Calculated properties

PBEsol predicts that the yttrium scandium gallium nitride YScGaN₃ (space group I4mm) (remark: doubtful) has a hole effective mass m_h* harmonically averaged over directions of 0.394 mₑ.
r2SCAN predicts that 24R-SiC (under 16 GPa pressure) has a hole effective mass m_h* harmonically averaged over directions of 0.626 mₑ. In experiments on SiC (alpha, wurtzite, P63mc) at ambient pressure, the hole mass is 1 m_e (300 K).
PBEsol predicts that TiSiO4 (space group P-3m1) has a hole effective mass m_h* harmonically averaged over directions of 1.119 mₑ.
LDA gives the hafnium zirconium tin oxide HfZr₂SnO₈ (space group Amm2) a hole effective mass m_h* harmonically averaged over directions of 1.512 mₑ.